First-principles data

Formula & Symmetry & Functional & Remark & E_mix (ref. Sn7Si and Sn7C, both P-4m2) [meV/atom] \\
\hline
Sn14SiC & I-42m, tetragonal & BEEF-vdW & doubtful: it includes the strain energy of another functional's geometry & -16.34 \\